MgGeAs2 (space group I-42d) / HISS / theoretical E<sub>g</sub> (HISS) 1.88 eV / theoretical difference between the lowest direct and fundamental band gaps (E<sub>dir</sub> − E<sub>g</sub>) in HISS 0.00 eV
orthorhombic CaCd<sub>2</sub>Se<sub>3</sub> (space group Imm2) / HISS / theoretical E<sub>g</sub> (HISS) 2.72 eV / theoretical difference between the lowest direct and fundamental band gaps (E<sub>dir</sub> − E<sub>g</sub>) in HISS 0.00 eV